| compound | space group | case | method | remark | ¹⁴N isotropic hyperfine coupling constant [MHz] | ¹⁴N dipolar HFCC A_dip (A∥ = A_iso + 2A_dip) [MHz] |
|---|---|---|---|---|---|---|
| beta-trisilicon tetranitride | P6_3/m | Ta interstitial, charge +1, spin 1, about S6 symmetry, nucleus: N with 3 Si at 1.71 to 1.73 Å, 4.46 Å from the atom with the most spin, mean of 6 alike | r2SCAN on HSE06 geometries | in a test radical the isotropic part was over 25% off the all-electron value | 0.55 | 0.10 |